Computed values

We ran HSE06 on In substituting for Ge in ScZn2Ge (P4/mmm) (1 in 8) and found that its DOS near EF (about ±0.4 eV) is 0.251 states/eV per atom.
We ran WC on A15 W3Si and found that its DOS near EF (about ±0.4 eV) is 0.439 states/eV per atom.
We ran WC on Sc2Zn2Sn (C2/m) and found that its DOS near EF (about ±0.4 eV) is 0.737 states/eV per atom.
We ran PBEsol on a neutral Ti vacancy (next to 4 Co, 4 Ru, 1 Ta and 5 Ti) in Ti3Ta2Ru4Co (P4mm) (40-atom cell) and found that its DOS near EF (about ±0.4 eV) is 0.728 states/eV per atom.
When the Va_Ga[0] defect (site 1 of 3) in Y4PtGa3 (P1) (32-atom supercell) is calculated with r2SCAN, the DOS near EF (about ±0.4 eV) is 0.709 states/eV per atom.
When the Va_Co[0] defect (site 11 of 11) in Co11Pd3Ni2 (Pm) (32-atom supercell) is calculated with r2SCAN, the DOS near EF (about ±0.4 eV) is 0.816 states/eV per atom, the spin polarization P close to the Fermi level is -68.16 %, the total magnetic moment per cell is 44.67 μ_B and the maximum site-projected spin moment is 2.079 μ_B.
When Ni2CuTeS5 (Cm) is calculated with rVV10, the DOS near EF (about ±0.4 eV) is 0.605 states/eV per atom.
When the Va_Y[0] defect in YRuIrSi2 (I-4m2) (25-atom supercell) is calculated with HSE06, the DOS near EF (about ±0.4 eV) is 0.307 states/eV per atom.
When Cu4ZnAl3 (Pmma) is calculated with LDA, the DOS near EF (about ±0.4 eV) is 0.203 states/eV per atom.
When Ag substituting for Pt (next to 8 Pt, 2 Sb and 2 Zn) in Pt6ZnSb (P4/mmm) (1 in 24) is calculated with r²SCAN+SOC, the DOS near EF (about ±0.4 eV) is 0.431 states/eV per atom.
When the Va_S[0] defect (site 4 of 4) in Ti3S4Se2 (P3m1) (36-atom supercell) is calculated with HSE06+D3(BJ), the DOS near EF (about ±0.4 eV) is 0.234 states/eV per atom.
We ran HSE06 on substitutional vanadium on the W site (7-fold site) in MoW2O8 (Amm2) (1 of 6 replaced) (remark: doubtful: the cell isn't fully relaxed) and found that its DOS near EF (about ±0.4 eV) is 0.142 states/eV per atom.